* P4̄m2 AlInP₂ (112) [zincblende (110)] covered by Pm3̄m KHgF₃ (110): r2SCAN+rVV10 interfacial work of separation 1.80 J m-2, shortest nearest-neighbor distance across the interface 1.65 Å, dipole-induced potential shift at the interface -0.238 eV
* P6₃mc GaN (101̄0) covered by Fdd2 Ba₃P₄ (010): r2SCAN+rVV10 interfacial work of separation 1.02 J m-2, shortest nearest-neighbor distance across the interface 2.45 Å, dipole-induced potential shift at the interface -1.43 eV
* P2₁2₁2₁ Ag₂SiO₃ (011) covered by Fm3̄m KCl (110): r2SCAN+rVV10 interfacial work of separation 1.02 J m-2, shortest nearest-neighbor distance across the interface 2.51 Å, dipole-induced potential shift at the interface -0.799 eV
* Fm-3m Ca(111) on P-3m1 MgBr2(0001): r2SCAN+rVV10 (remark: this method failed a lab check: work of separation) interfacial work of separation 0.127 J m-2
* Fd3̄m Si (100) covered by P4/nmm BiOCl (001), coincidence cell 2: r2SCAN+rVV10 shortest nearest-neighbor distance across the interface 2.37 Å, dipole-induced potential shift at the interface -0.161 eV
* Pa3̄ SrN₂O₆ (110) covered by F4̄3m InSb (110): r2SCAN+rVV10 interfacial work of separation 0.295 J m-2, shortest nearest-neighbor distance across the interface 2.36 Å, dipole-induced potential shift at the interface 0.0657 eV
* P4̄m2 InGaSb₂ (112) [zincblende (110)]/C2/m BaBiO₃ (111) junction: r2SCAN+rVV10 with HSE06 band edges barrier height for holes going from the film to the substrate 0.962 eV, barrier height for electrons going from the substrate to the film 0.486 eV
* 1L-antimonene/1L-ZrSe₂: r2SCAN+rVV10 with HSE06 band edges (remark: unreliable, as it has next to no gap; this method failed a lab check: barrier for holes) barrier height for holes going from the bottom layer to the top layer -0.841 eV
* Pm3̄m Sc₃InN (100)/I4̄2m Cu₂CdSnTe₄ (001) interface: r2SCAN+rVV10 with HSE06 band edges (remark: this method failed a lab check: a barrier's change between two metals on one substrate) n-type SBH 0.478 eV, p-type SBH 0.0343 eV
* Im3̄m W (110) covered by P6/mmm YbSi₂ (112̄0): r2SCAN+rVV10 interfacial work of separation 3.64 J m-2, shortest nearest-neighbor distance across the interface 2.46 Å, interfacial contact potential -1.02 eV
* P-3m1 La2O3(0001) on P-3m1 SrZn2P2(0001): r2SCAN+rVV10 with HSE06 band edges barrier height for holes going from the film to the substrate -2.84 eV, barrier height for electrons going from the substrate to the film 0.985 eV
* C2/m MgMoO₄ (110) covered by P6̄m2 WC (101̄0): r2SCAN+rVV10 shortest nearest-neighbor distance across the interface 2.67 Å, dipole-induced potential shift at the interface 0.0788 eV
* I4/mcm TlInTe₂ (110) covered by R3m GeTe (112̄0): r2SCAN+rVV10 interfacial work of separation 0.362 J m-2, shortest nearest-neighbor distance across the interface 3.05 Å, dipole-induced potential shift at the interface 0.665 eV
* C2/c Y₂MoO₆ (100) covered by Cmc2₁ MoP₂ (021): r2SCAN+rVV10 shortest nearest-neighbor distance across the interface 1.61 Å, dipole-induced potential shift at the interface 0.720 eV
* R3̄m RbDyO₂ (0001) covered by P4₂/mnm SnO₂ (101): r2SCAN+rVV10 interfacial work of separation 0.647 J m-2, shortest nearest-neighbor distance across the interface 2.96 Å, dipole-induced potential shift at the interface 4.17 eV
* I41/amd Sn(110) on Cmcm ZrSi2(021), fit 3: r2SCAN+rVV10 interfacial work of separation 1.51 J m-2, shortest nearest-neighbor distance across the interface 2.57 Å, interfacial contact potential -0.351 eV
* Hf4C3N in R-3m, partner: sapphire(0001), face: (0 1 8): a learned potential, on a structure that it relaxed and DFT didn't MLIP work of adhesion to sapphire(0001) (MLIP-relaxed, not DFT-relaxed) 1.23 J m-2
* PtTe₂ monolayer on a W (110) electrode: r2SCAN+rVV10 (remark: the sheet didn't stay whole) unrelaxed separation energy per unit area 2.00 J m-2, out-of-plane spacing between the 2D layer and the electrode 2.49 Å, work function Φ of the contact 4.89 eV, VL shift on addition of the two-dimensional layer -0.204 eV
* PbHfO₃/SrZrO₃ heterojunction on a (001) PbHfO₃ substrate: a dielectric-dependent hybrid + SOC barrier height for holes going from the first layer to the second layer 1.22 eV, calculated bandgap of the first layer 3.48 eV, calculated bandgap of the second layer 5.93 eV
* R-3m KHoS2(0001) on Cmcm InPO4(010): r2SCAN+rVV10 interfacial work of separation 0.484 J m-2, shortest nearest-neighbor distance across the interface 2.64 Å, dipole-induced potential shift at the interface -3.72 eV
* R-3m PtCoO2(01-12) on I4/mmm Y2BiO2(001), fit 2: r2SCAN+rVV10 interfacial work of separation 2.98 J m-2, shortest nearest-neighbor distance across the interface 2.34 Å, interfacial contact potential 0.980 eV
* I4/mmm Sr₃Ti₂O₇ (001)/P4₂/mnm SnO₂ (100) junction: r2SCAN+rVV10 with HSE06 band edges barrier height for holes going from the film to the substrate 2.64 eV, barrier height for electrons going from the substrate to the film 3.24 eV
* Fm3̄m TiC (100) covered by I4/mcm Nb₅Si₃ (100): r2SCAN+rVV10 interfacial work of separation 2.87 J m-2, shortest nearest-neighbor distance across the interface 2.18 Å, interfacial contact potential -0.819 eV
* amorphous Al₂O₃ with a Pb₃Ba metal gate: r2SCAN with HSE06 band edges (remark: a learned potential made the glass; doubtful) p-type SBH 4.93 eV
* Pm3̄m PrHg (110) covered by P4/mmm TiAl (110): r2SCAN+rVV10 interfacial work of separation 2.07 J m-2, shortest nearest-neighbor distance across the interface 2.79 Å, interfacial contact potential 0.836 eV
* P6/mmm AlB2(10-11) on P63/mmc BaAgSb(11-20): r2SCAN+rVV10 shortest nearest-neighbor distance across the interface 2.23 Å, dipole-induced potential shift at the interface 1.45 eV
* Fd3̄m C (100) covered by P6₃mc AlN (101̄0), coincidence cell 3: r2SCAN+rVV10 shortest nearest-neighbor distance across the interface 1.31 Å
* F4̄3m BN (110)/F4̄3m ScNiBi (110) junction: r2SCAN+rVV10 with HSE06 band edges barrier height for holes going from the film to the substrate -2.92 eV, barrier height for electrons going from the substrate to the film 2.66 eV
* Pnma SnS (100)/I4/mmm BaO₂ (001) junction: r2SCAN+rVV10 with HSE06 band edges barrier height for holes going from the film to the substrate 0.760 eV, barrier height for electrons going from the substrate to the film -1.87 eV
* P3̄1m BaSb₂O₆ (112̄0)/Pnma LaGaO₃ (110) junction: r2SCAN+rVV10 with HSE06 band edges barrier height for holes going from the film to the substrate -0.888 eV, barrier height for electrons going from the substrate to the film -1.53 eV
* P21 Te2O5(10-1) on P63/mmc MoTe2(0001): r2SCAN+rVV10 interfacial work of separation 0.310 J m-2, shortest nearest-neighbor distance across the interface 3.07 Å, dipole-induced potential shift at the interface 0.511 eV
* P63/mmc Mg(0001) on Fd-3m Bi2Ir2O7(111): r2SCAN+rVV10 interfacial work of separation 3.03 J m-2, shortest nearest-neighbor distance across the interface 1.93 Å, interfacial contact potential -1.89 eV